compound	symmetry	case	functional	computed energy band gap [eV]
S$_4$SnZr	P2/m, No. 10	freestanding sheet, 1 monolayer	PBE+D3(BJ)	0.3